We ran DFT (PBEsol) on the band of the antisymmetric Si-H stretch of SiH3 bonded to Ge (2 modes per cell) at the reacting site after the step SiH3Cl(g) → SiH3* + Cl* (at neighbouring atoms of two dimers in one row (bare Ge and bare Ge)) on Si(001)-2×1 with adsorbed H on all spectator sites (2.4 nm² cell) (remark: not checked against measurements; the product may have lower forms) and found that its integrated IR absorption intensity per cell, polarised along the surface normal is 6.0 km/mol.

When the band of the antisymmetric Si-O stretch of O bonded to two Si (one mode per cell) at the reacting site after the step O-H* + SiMe3(OEt) → O-SiMe3* + EtOH on OH-terminated amorphous SiO2 (4.1 OH nm⁻²) (1.5 nm² cell) is calculated with DFT (PBEsol) (remark: not checked against measurements; one small patch, and a learned potential made the glass; the product may have lower forms), the integrated IR absorption intensity per cell, polarised along the surface normal is 160 km/mol.